Calculated properties

uncovered Ru(10-10) substrate, recoil ejection of Ru from the surface, kick at 50° to the outward normal, random open azimuth, to the outermost Ru (tied to the surface by 8 Ru-Ru bonds), 0.92 nm² in-plane cell, 0 K; PBEsol on r2SCAN geometries (remark: the same calculation in r2SCAN missed its lab check on differences between elements' cohesive energies); energy to remove a neutral Ru atom to infinity without relaxation: 9.28 eV
TiRu (space group #221), Re impurity, chemical potentials bounded by the elemental phases or spontaneous vacancy formation, competing compounds not considered; RPBE on r2SCAN geometries (remark: the same calculation in r2SCAN missed its lab check; may not be converged with the cell's size; this route is in doubt); equilibrium activation energy Q for diffusion via Ti vacancies in the Ru-rich limit, measured from its lowest-energy site: 5.43 eV; equilibrium activation energy for diffusion by the Ti vacancy mechanism, relative to its most stable site (Ti-rich limit): 9.87 eV
aqueous Si-Si bond cleavage of SiH2-Si by HF plus H3O⁺, ten-atom silicon cage capped with H, edge site, as on the (100) face (cluster model), direct reaction with 1 M pre-associated etchant without forming an adduct, 3 extra explicit solvent waters; ωB97M-V/C-PCM//B3LYP-D4 (remark: this method missed its lab check); ΔGRC relative to isolated reactants (T = 25 °C): 39.7 kJ mol⁻¹; relative free energy of the TS (Si-F formation, Si-Si cleavage and 4 H transfers, separated reactants = 0, 25 °C): 150.8 kJ mol⁻¹; Gibbs free energy of the product complex relative to the separated reactants at 25 °C: -26.7 kJ mol⁻¹
Cu(111) surface, no adsorbates or surface termination groups, reaction F* + SiMe3* → SiMe3F (ligand's removal by a reducing agent's fragment; following SiMe3F → SiMe3* + F*; the grafted Si is bonded to three Cu of the surface), 0.88 nm² supercell; rev-vdW-DF2//r2SCAN+rVV10 (remark: not checked against measurements); energy of reaction to the separated products: -0.71 eV; reaction energy, final state = products on the surface before desorption: -1.03 eV; E_des of the gaseous product: 0.32 eV
ZrO2 in the polar orthorhombic Pca2_1 phase, (101) film, biaxial strain ε = -3%, uniform switching, spacer layer becoming polar and polar layer becoming spacer; HSE06 on r2SCAN+rVV10 geometries (remark: not checked against measurements; may be too low, as this method's own top may lie elsewhere); energy barrier for polarization reversal: 10.8 meV per formula unit
Sn(NMe2)4 adsorbed on bare rutile TiO2(110), non-dissociative adsorption, θ = 0.87 nm⁻²; r2SCAN+rVV10 (remark: not checked against measurements; depends on the slab's thickness; at best metastable, as a reacted form is lower in r2SCAN+rVV10); ΔE_ads (negative means binding): -2.13 eV
β-Si3N4(0001) with NH2 and NH coverages of 6.0 and 6.0 nm⁻², band of the rock of NH2 bonded to Si (3 modes per cell) at the reacting site before the step N-H* + SiPh(OMe)3 → N-SiPh(OMe)2* + MeOH, 1.5 nm² surface cell; PBEsol (remark: such values missed their lab check in r2SCAN+rVV10); harmonic freq. (intensity-weighted avg.): 869 cm-1
Co(CH2CHCH2)(CO)3* → Co(CO)3* + CH2CHCH2* on Co/Si-terminated CoSi(100) with 14.1 Si/nm² preadsorbed, supercell area of 1.56 nm²; r2SCAN+rVV10//rev-vdW-DF2 (remark: the same calculation in rev-vdW-DF2 missed its lab check on clean surfaces' barriers; the barrier may be far too high, as the path may not begin at the reactant's lowest pose; the surface itself rearranges; the energy of spin polarization is rev-vdW-DF2's; DFT didn't follow the whole path; the slab's lower magnetic state isn't used); apparent activation barrier, referenced to the gas-phase reactant: 0.28 eV
amorphous MgSiO3, reaction Si-O + HBr → Si-Br + H-O of one molecule with one Si-O bond, at one 1.64 Å bond picked for a low transition state, with the attacked Si bonded to 4 O, and the leaving O to 1 Si and 2 Mg at angles of 116° and 134° to the bond; r2SCAN+rVV10 (remark: a learned potential made the glass; other bonds change too); zero-point energy correction to the pre-reaction complex energy (relative to the free gas and the empty glass): 0.07 eV; ZPVE contribution to the reaction energy ΔEr (w.r.t. the gas-phase reactant and guest-free glass): 0.16 eV
reaction SiHI2* → SiI2* + H* on Ru/Si-terminated CsCl-type RuSi(110) precovered with 10.3 Si per nm², supercell area of 0.97 nm²; rev-vdW-DF2 (remark: this method missed its lab check on clean surfaces' barriers; the saddle has no imaginary mode on a rigid slab; the barrier may be too low, as DFT didn't follow the whole path); activation energy from the adsorbed reactant: 0.51 eV; reverse reaction barrier with respect to separately adsorbed products: 1.19 eV; change in transition-state energy from the clean surface, with both energies relative to the gas: 0.71 eV
clean (010) face of orthorhombic NiSi (Pnma, shortest axis b), surface Ni atom (bonded to 4 Si, and to I of the adsorbate; 0.2 Å above the adsorbate-free surface's top heavy atom; one of 2 alike) beside reacted HfI4 (split into HfI2 (on Ni and Si), I (on Ni) and I (on Si)), coverage = 0.89/nm2; r2SCAN+rVV10 (remark: the thin slab distorts; the surface is metastable, as it has a lower form; other products may be lower); shortest Ni–Si bond length: 2.23 Å; longest Ni–Si bond: 2.36 Å; length of the Ni-I bond to the adsorbed species: 2.81 Å
bare Al(111), ordered monolayer of the sulfonic acid C4H10O3S (R-SO3H → RSO3* + ½ H2, R = butyl); rev-vdW-DF2 (remark: not checked against measurements; a thicker slab binds a little more weakly; a small difference, which magnifies errors); ΔE_rxn per additional molecule for a coverage change from 3.63 to 4.15 nm⁻² (exothermic if negative): -2.5 eV; ΔE_rxn per additional molecule for a coverage change from 4.15 to 4.84 nm⁻² (exothermic if negative): -1.3 eV